Simulation summary

Calculations on rhombohedral Mg2SeTe (space group R-3m) (4 GPa) with B3PW91 yield a calculated lowest direct band-gap energy E_dir of 2.662 eV.
With SevenNet-0 (machine-learned potential), we obtain for TaTi3C2N2 (space group P4/mmm) a C44 of 107.8 GPa, a Hill-averaged Poisson ratio of 0.281, a longitudinal sound velocity v_l (polycrystalline) of 7.715 km s⁻¹, a v_t (polycrystal) of 4.258 km s⁻¹ and a Debye characteristic temperature from elastic data of 650.8 K.
With GGA-PBEsol, we obtain for monoclinic IrCdRbI4Cl2 (space group C2) a mean atomic volume of 36.3 Å³/atom.
With AM05, we obtain for hexagonal ZnNi3Si2 (space group P6/mmm) a formation enthalpy of -0.48 eV per atom.
With WC, we obtain for orthorhombic Ga2AlMo3Sb3 (space group Fmm2) ((100) in-plane biaxial strain of -2.4%, no out-of-plane cell relaxation) a mean density of states in a window of roughly ±0.2 eV centred on E_F of 0.129 states/eV per atom.
Calculations on ScRu2P2 (space group I4/mmm) with MACE-MPA-0 (machine-learned potential) yield a minimum optical phonon frequency ω_min at the Γ point (imaginary modes negative) of 94.09 cm-1.
With AM05, we obtain for monoclinic PbO2 (space group C2/m) a mean density of states in a window of roughly ±0.2 eV centred on E_F of 0.116 states/eV per atom.
Calculations on monoclinic NbScO4 (space group C2/c) with r²SCAN yield an ω_max(Γ) of the simulation cell of 807.4 cm-1.